TiPt4S3Se7 (P3m1), neutral Se monovacancy (site 1 of 7), supercell of 45 atoms by rVV10 (remark: doubtful: the average over energy may be far from the value at the Fermi level itself, and can even change the other way) => density of states N(E) averaged over approximately EF ± 0.4 eV 0.352 states/eV per atom
PbO (I4/m), neutral O monovacancy, supercell of 24 atoms by DD-r2SCANH => calculated ε(lowest unoccupied) − ε(highest occupied) 1.381 eV
Ga3Al2As2Sb3 (I-4m2), (100) surface, 4.2 Å film by DFT-r2SCAN (remark: doubtful: the cells may differ in a second way, such as a distortion that only some of them made, so their differences needn't come from the stated change) => specific surface energy 0.52 J m-2
CaMg6Cu6 (P6/mmm), neutral Cu vacancy, 39-atom cell by DFT (LDA) => density of states N(E) averaged over approximately EF ± 0.4 eV 0.392 states/eV per atom
Sc3AsS2 (Immm) by r2SCAN+rVV10 => density of states N(E) averaged over approximately EF ± 0.4 eV 0.439 states/eV per atom
Mo3S4 (R-3) by PBE0-1/3 => calculated width of the largest electronic gap close to EF 0.723 eV; vs expt.: band gap = 0 eV (Mo6PbS8 type, a metal, no gap)
La3YSi4 (Amm2) by MACE-MPA-0 (machine-learned potential) => Hill-averaged shear modulus GH 43.71 GPa, VRH-averaged elastic modulus E 106.9 GPa, highest Γ-point phonon frequency of the simulation cell 301.7 cm-1, LaSi–YSi mixing energy (Cmcm endmembers as reference) 18.00 meV/atom, Voigt-Reuss-Hill Poisson ratio ν_VRH 0.223, longitudinal sound velocity vl (polycrystalline) 4.860 km s⁻¹
Ba2SbAs (Cm) by DFT-r2SCAN => BaSb–BaAs mixing energy (C2/m endmembers as reference) 23.68 meV/atom, density of states N(E) averaged over approximately EF ± 0.4 eV 0.206 states/eV per atom
(1 0 0) RbSrSb surface (P4/nmm), film thickness 14.0 Å by HSEsol => calculated lowest direct band-gap energy E_dir 1.344 eV
ordered InP0.75Sb0.25 (R3m) by DFT-PBEsol (remark: without LO-TO splitting) => highest phonon wavenumber at q = 0 (without LO–TO splitting) 315 cm-1
Ti3CN2 (Cmcm) by DFT-PBEsol => incompressibility 291 GPa
(0 1 0) SrAuBiSe3 surface (P21/m), film thickness 12.2 Å by HISS => calculated band-gap energy 1.95 eV
Y2SiS (I41/amd) by SOGGA11 => density of states N(E) averaged over approximately EF ± 0.4 eV 0.264 states/eV per atom
(1 0 0) ordered Cd0.6Zn0.4S surface (C2), film thickness 13.4 Å by DFT-HSE06 => ionization potential 6.68 eV
(1 1 0) TiPdNiAl surface (F-43m), film thickness 6.4 Å by DFT-HSE06 (remark: doubtful: it includes the strain energy of another functional's geometry) => specific surface energy 1.66 J m-2
moissanite-6H (SiC), Cu on the Si site (site 1 of 3), 1 out of 24 by DFT-PBEsol => calculated ε(lowest unoccupied) − ε(highest occupied) 0.000 eV